With the study of doping limits (r²SCAN+rVV10, against HSE06's band edges), we obtain for Ga3AlSbAs3 (P3m1) a p-type doping limit above the valence-band top of -1.23 eV and a n-type doping limit below the conduction-band bottom of -0.29 eV.

With the study of doping limits (r²SCAN+rVV10, against HSE06's band edges), we obtain for Ag2S (Cmcm) a p-type doping limit above the valence-band top of 0.20 eV and a n-type doping limit below the conduction-band bottom of 0.41 eV.

With the study of doping limits (r²SCAN+rVV10, against HSE06's band edges), we obtain for Rb2NiTe2 (C2/m) a p-type doping limit above the valence-band top of -0.89 eV and a n-type doping limit below the conduction-band bottom of 0.53 eV.

Calculations on LiAgZnGeO4 (Pc) with the study of doping limits (r²SCAN, against HSE06's band edges) yield a p-type doping limit above the valence-band top of 0.91 eV, a n-type doping limit below the conduction-band bottom of 0.75 eV and a lower doping limit of 0.75 eV.

Calculations on Mg3TeSe2 (Imm2) with the study of doping limits (r²SCAN+rVV10, against HSE06's band edges) yield a p-type doping limit above the valence-band top of 0.18 eV, a n-type doping limit below the conduction-band bottom of -0.50 eV and a higher doping limit of 0.18 eV.

Calculations on magnesium gallium selenide (MgGa2Se4) (R-3m) with the study of doping limits (r²SCAN+rVV10, against HSE06's band edges) yield a p-type doping limit above the valence-band top of 0.23 eV and a n-type doping limit below the conduction-band bottom of 0.03 eV.

Calculations on wurtz-stannite Li2CdGeO4 with the study of doping limits (r²SCAN, against HSE06's band edges) yield a p-type doping limit above the valence-band top of 1.48 eV and a n-type doping limit below the conduction-band bottom of 0.05 eV.

With the study of doping limits (r²SCAN, against HSE06's band edges), we obtain for AgZn2GaS4 (I-42m) a p-type doping limit above the valence-band top of 0.62 eV, a n-type doping limit below the conduction-band bottom of 0.82 eV and a lower doping limit of 0.62 eV.

Calculations on TaSbO5 (Cc) with the study of doping limits (r²SCAN, against HSE06's band edges) yield a p-type doping limit above the valence-band top of 1.52 eV and a n-type doping limit below the conduction-band bottom of 0.09 eV.

With the study of doping limits (r²SCAN, against HSE06's band edges), we obtain for Ag2CuPS4 (P-421m) a p-type doping limit above the valence-band top of -0.52 eV and a n-type doping limit below the conduction-band bottom of 1.30 eV.

With the study of doping limits (r²SCAN, against HSE06's band edges), we obtain for Au2GaAlO4 (P-3m1) a p-type doping limit above the valence-band top of -1.45 eV and a n-type doping limit below the conduction-band bottom of 0.72 eV.

With the study of doping limits (r²SCAN, against HSE06's band edges), we obtain for Cs2LiGe3Sb (P213) a p-type doping limit above the valence-band top of 0.53 eV, a n-type doping limit below the conduction-band bottom of 0.81 eV and a lower doping limit of 0.53 eV.

With the study of doping limits (r²SCAN+rVV10, against HSE06's band edges), we obtain for Zr4Ni4Ge3Si (P-43m) a p-type doping limit above the valence-band top of -0.30 eV and a n-type doping limit below the conduction-band bottom of -0.93 eV.

With the study of doping limits (r²SCAN, against HSE06's band edges), we obtain for AgMg6ScS8 (Fm-3m) a p-type doping limit above the valence-band top of 1.10 eV, a n-type doping limit below the conduction-band bottom of 1.88 eV and a lower doping limit of 1.10 eV.

With the study of doping limits (r²SCAN, against HSE06's band edges), we obtain for NaNbO3 (R3c) a p-type doping limit above the valence-band top of 1.67 eV and a n-type doping limit below the conduction-band bottom of 0.01 eV.

Calculations on CdGaPS (R3m) with the study of doping limits (r²SCAN+rVV10, against HSE06's band edges) yield a p-type doping limit above the valence-band top of 0.44 eV, a n-type doping limit below the conduction-band bottom of -0.01 eV and a lower doping limit of -0.01 eV.